We ran PBEsol on AlILiP (space group P6_3mc, hexagonal) and found that its unit-cell edge length a is 4.251 Å, its c-axis lattice parameter is 13.18 Å, its D_calc is 3.088 g/cc, its mean nearest-neighbor separation is 2.422 Å and its average nearest-neighbor distance around I (CN = 4) is 2.943 Å.
When a 2D form of niobium disulfide (NbS2) (2L, θ = 180°, S-over-hollow registry) is calculated with PBE+D3(BJ), the unit-cell edge length a is 3.304 Å, the mean nearest-neighbor separation is 2.466 Å, the separation of the outermost nuclei along the surface normal is 8.951 Å and the center-to-center interlayer distance is 5.810 Å.
When CeHfO4 (space group P4/nmm) (2 + 2 superlattice) is calculated with PBEsol (remark: doubtful), the electron effective mass is 4.22 m_0.